Calculated properties

According to r2SCAN+rVV10, BaGeSe2 (Cc, #9) has a ΔEf of -1.27 eV per atom.
According to r2SCAN, Sn4LaBa3O12 (Im-3m, #229) has a ΔEf of -2.47 eV per atom.